Q: What does DFT-r2SCAN give for Zn2HfSnO6 in P21/c, #14 (remark: doubtful: the cell and its end members may not have kept one structure)?
A: The ΔE_mix vs. Pnma ZnHfO3 and Pnma ZnSnO3 is 0.319 meV atom⁻¹.